First-principles data

## Cr2CoPd (P4/mmm, tetragonal)
PET-OMat-S (machine-learned potential) results
remark: without LO-TO splitting
ω_max(Γ): 281 cm^-1

## CsCl-type BeCo
GGA-PBE results
remark: without LO-TO splitting
ω_max(Γ): 523 cm^-1